Computed values

Calculations on a free-standing (011) film of 8 cation layers cut from polar orthorhombic (Pca21) ZrO2 (polar axis c, with 3 H2O taken up on each face per 38 Å² cell) with LDA on r2SCAN+rVV10 geometries (remark: the same calculation in r2SCAN+rVV10 missed its lab check; includes the effect of the field from its faces' net charge; rough, as the bare film leaves this phase) yield an E_ads per H2O on the clean slab (negative if exothermic) of -1.411 eV. Calculations on a neutral Ru atom interacting with a second neutral Ru atom in vacuum (state: lowest found, energy reference: free atoms) with scalar-relativistic Hartree-Fock (remark: not checked against measurements) yield an interaction energy at a separation of 0.7 Å of 934.8 eV, an interaction energy at a separation of 0.8 Å of 541.6 eV, an interaction energy at a separation of 0.9 Å of 315.3 eV, an interaction energy at a separation of 1 Å of 187.4 eV, an interaction energy at a separation of 1.1 Å of 113.6 eV and an interaction energy at a separation of 1.2 Å of 68.96 eV. With detailed balance with unit sticking on r2SCAN+rVV10//rev-vdW-DF2, we obtain for SiH3CH3 on Si-terminated tetragonal MoSi2(112) (remark: the same calculation in rev-vdW-DF2 missed its lab check on binding energies) a log10 k_des(200 °C) in s⁻¹ of 11.8, a log10 k_des(300 °C) in s⁻¹ of 12.2 and a log10 k_des(400 °C) in s⁻¹ of 12.4. With r2SCAN+rVV10, we obtain for a parallel bilayer of WSe2 in AbA BcB stacking (under a vertical pressure of 0.5 GPa, sites lettered from the bottom, anions in capitals) (remark: not checked against measurements) a Δne transferred from the lower to the upper layer of 1.63 ×10¹² cm⁻².